First-principles data

HSE06 ΔSCF gives a Si atom (bonded to 3 O at 1.64 Å and 1 Si at 2.41 Å; 1.4 Å from the defect's centre; 2.6 Å into the amorphous SiO2 from the interface at the Si face (0001) of 4H-SiC) at an O vacancy (charge +2; 2.7 Å into the amorphous SiO2 from the interface at the Si face (0001) of 4H-SiC) in a stack of 4H-SiC with SiO2 films on its polar faces (remark: atoms' shifts narrowly missed their lab check; one small model of the interface; the frozen core made Si's shifts 12% too large in test molecules; not converged with the cell's size) a Si 2p core-level shift relative to the same atom in the defect-free structure of -0.20 eV. rev-vdW-DF2 predicts that an ordered monolayer of the phosphonic acid C11H26NO3P (R-PO(OH)2 → RPO3H* + H*, R = 11-aminoundecyl, H* on a surface anion) on clean rutile SnO2 (110) surface (areal density 3.11 nm⁻², 2-molecule supercell) (remark: not checked against measurements; sensitive to the slab's thickness; a proton has passed between the heads, so the equation gives their average form) has a SAM formation energy per molecule vs the unfunctionalized surface and gas-phase precursor (negative if exothermic) of -4.19 eV and an area-normalized reaction energy with respect to the uncoated substrate and the vapor (negative values favorable) of -13.0 eV/nm². harmonic transition-state theory on RPBE//rev-vdW-DF2 gives the reaction Ti(N(CH3)2)4* → Ti(CH3NCH2)(N(CH3)2)3* + H* on Si-terminated C54-TiSi2(111) precovered with 7.7 CH3 per nm² (supercell area of 1.82 nm²) (remark: the surface itself rearranges; may be too fast, as any rise to the separated fragments isn't counted; the reactant is unbound in this method, so this means little) a 200 °C forward rate constant, log10(k/s⁻¹) of -9.6, a 300 °C forward rate constant, log10(k/s⁻¹) of -5.9 and a 400 °C forward rate constant, log10(k/s⁻¹) of -3.2. HSE06 gives Sc on Hf's site next to a vacancy of O in monoclinic HfO2 (space group P21/c) (on the O site with 4 Hf neighbours at a mean 2.20 Å, net spin 1 μB at charge 0 and 0 μB at charge -1, in a metastable form at charge 0) (remark: such energies were too low in their lab check) an E_em^vert (e⁻ capture, initial q = 0) of 0.74 eV and a vertical defect-to-conduction-band transition energy, initial charge -1 of 2.71 eV. HSE06 gives N on O's site in amorphous InGaZnO4 (at an O site originally bonded to Ga at 1.92 Å, Zn at 2.00 Å, Ga at 2.11 Å, In at 2.25 Å) (remark: a learned potential made the glass; not checked against measurements, and a related check on crystals missed; one site in one model; includes a lasting rearrangement of the glass) a reaction energy ΔE for V_O (charge 0) + ½N2 → filled site (charge -1) with E_F at the conduction band minimum (negative if favourable) of -0.62 eV and a reaction energy ΔE for V_O (charge +2) + ½N2 → filled site (charge -1) with E_F at the conduction band minimum (negative if favourable) of -0.26 eV. LC-ωPBE-D3(BJ)/SMD//B3LYP-D4 with no outer waters gives the aqueous conversion of [AgBr(H2O)2] (distorted T-shaped, singlet) to [AgBr(H2O)] (linear, singlet) (balanced by liquid water) (remark: not checked against measurements) a standard free energy change ΔG° at 25 °C of -6.3 kJ/mol. r2SCAN gives an extra La atom in amorphous Ta75Si25 (relaxed from the largest voids, mean over sites) (remark: a learned potential made the glass) a Q_B(La), relaxed site of 0.79 e, a Bader volume of La at its equilibrium site of 19.9 Å3, a magnetic moment of La at rest of 0 μ_B and a distance from La to its nearest neighbor at rest of 2.77 Å. r²SCAN+rVV10//rev-vdW-DF2 predicts that the reaction CH2C(C)CH2* → CH2CC* + CH2* on Al-terminated NiAl(100) (remark: the same calculation in rev-vdW-DF2 missed its lab check) has an activation energy (E_a) relative to the adsorbed reactant state of 1.98 eV. PBEsol gives the band of the C-C stretch of CH bonded to two C and Rh (mixed with the bend of CH bonded to two C and Rh; the highest in wavenumber of 3 such; 2 modes per cell) at the reacting site after the step RuCp2 → Ru(C5H5)* + C5H5* on uncovered (111) face of rhodium (1.0 nm² surface cell) (remark: such values missed their lab check in r2SCAN+rVV10; the product may have lower forms) a harmonic freq. (intensity-weighted avg.) of 1273 cm-1. HSE06-D3(BJ)//r²SCAN+rVV10 gives the reaction N-H* + Ge(NMe2)4 → N-Ge(NMe2)3* + HNMe2 (first ligand exchange) on β-Si3N4(0001) with 6.0 NH2 and 6.0 NH per nm² (1.50 nm² cell) (remark: r2SCAN+rVV10 missed its lab check on barriers) a forward barrier from the adsorbed state of 2.03 eV, a relative energy of the TS (separated reactants = 0) of 1.26 eV, a reverse energy barrier from the product state before desorption of 2.12 eV and an overall activation energy (maximum energy increase from any state to any later state, including desorption) of 2.03 eV. r²SCAN+rVV10//rev-vdW-DF2 gives the reaction MoH2Cp2* → MoH2(cyclo[CCHCHCHCH])(Cp)* + H* on Mo(110) precovered with 1.7 (Cp) per nm² (1.75 nm² cell) (remark: the same calculation in rev-vdW-DF2 missed its lab check on clean surfaces' barriers; an adsorbate's ring lies on the surface, and has nearly left its metal) an activation energy (E_a) relative to the adsorbed reactant state of 1.00 eV. HSE06-D3(BJ)//r²SCAN+rVV10 gives the etch reaction MgF2(s) + NMe3(g) → MgF2(NMe3)(g) of bulk MgF2 (space group P42/mnm) (remark: only r2SCAN+rVV10 has a lab check's verdict) an overall reaction energy per removed atom of 2.91 eV. r²SCAN+rVV10//rev-vdW-DF2 predicts that the reaction Cu(acac)* + H* → Cu* + Hacac* on Al/Cu-terminated η2-CuAl(001) (axes b < c < a) (Hacac: acetylacetone (enol), acac: acetylacetonate) (remark: this method puts whole depositions too far uphill) has a reaction energy relative to isolated adsorbed species, without coadsorbate interactions of 0.43 eV. PBEsol predicts that an unsupported (111) film with a thickness of 4 nm, made of cubic cobalt (space group No. 225) (20-layer slab at 300 K, current in the [10-1] direction, from site projections within atomic spheres) (remark: a lower magnetic state may have been missed) has a fraction of the ballistic conductance carried by layer 7 from the top of 5.2 %, a fraction of the ballistic conductance carried by layer 8 from the top of 5.1 %, a fraction of the ballistic conductance carried by layer 9 from the top of 5.2 % and a fraction of the ballistic conductance carried by layer 10 from the top of 5.2 %. ωB97X-D3(BJ) gives the gas-phase protolysis MoO2(acac)2 + CH3OH → MoO2(CH3O)(acac) + Hacac (Hacac: acetylacetone (enol), acac: acetylacetonate) a length of the reacting Mo–O bond in the first reactant of 2.00 Å, a first-reactant Mayer bond order for the Mo–O bond that undergoes reaction of 0.95, a q(Mo) (Hirshfeld, reactant 1) of 0.93 e, a length of the hydrogen–oxygen bond that reacts in the second reactant of 0.96 Å and a Mayer bond order of the reacting H-O bond in the second reactant of 0.98. LAK on r²SCAN geometries predicts that an O atom (bonded to 2 Ga and 1 Zn at 1.82 to 1.95 Å) in amorphous Ga-Zn mixed oxide with a molar Ga-to-Zn ratio of 2:1 (quenched structure 4, no defects) (remark: such values missed their lab check; a learned potential made the glass) has a ¹⁷O C_Q of 5.38 MHz.